Simulation summary

At the HSE06 + spin-orbit coupling level, hole carriers in monoclinic RDP (P21/m) (remark: The holes are so heavy that they may hop rather than move in bands, which the calculation assumes) shows a Seebeck coefficient at 600 K and a carrier concentration of 1e+18 cm⁻³ of 774 μV K⁻¹, a Seebeck coefficient at 600 K and a carrier concentration of 1e+19 cm⁻³ of 576 μV K⁻¹, a Seebeck coefficient at 600 K and a carrier concentration of 1e+20 cm⁻³ of 378 μV K⁻¹ and a Seebeck coefficient at 600 K and a carrier concentration of 1e+21 cm⁻³ of 182 μV K⁻¹.